Calculated properties

Formula  Space group  System  Functional  Remark  Result
θ-Al2O3  #12  V_Al defect, 4-coordinate Al site, mean Al–O bond length 1.77 Å, spin-only moments 2 μB (charge +1) and 3 μB (charge 0)  r2SCAN meta-GGA  the spin is unsure; one charge would lose its carrier to a band  mass-weighted structural difference ΔQ = (Σ mi ΔR_i²)^½ between charge states +1 and 0 5.69 amu^½ Å; maximum displacement of any atom between the q = +1 and q = 0 geometries 0.88 Å
ordered Hf0.5Zr0.5O2  #7  (C_O–H_i) defect complex, O position, neighbour shell 2 Hf + 1 Zr averaging 2.11 Å, spin moment 1 μB at q = 0, 0 μB at q = -1, metastable at q = -1  HSE06 hybrid DFT  one charge is never the lowest (negative U)  mass-weighted structural difference ΔQ = (Σ mi ΔR_i²)^½ between charge states 0 and -1 2.68 amu^½ Å; maximum displacement of any atom between the q = 0 and q = -1 geometries 0.38 Å
zinc-blende ZnSe  F-43m  Au on Zn's site, net spin 1 μB at charge 0 and 0 μB at charge -1  DD-r²SCAN  -  mass-weighted structural difference ΔQ = (Σ mi ΔR_i²)^½ between charge states 0 and -1 3.54 amu^½ Å; maximum displacement of any atom between the q = 0 and q = -1 geometries 0.14 Å
GaInO4Zn  #10  (Al_Ga–O_i) defect complex, cation-ordered cell, M = 1 μB at charge +1, M = 0 μB at charge 0  DD-r²SCAN  -  mass-weighted structural difference ΔQ = (Σ mi ΔR_i²)^½ between charge states +1 and 0 3.07 amu^½ Å; maximum displacement of any atom between the q = +1 and q = 0 geometries 0.14 Å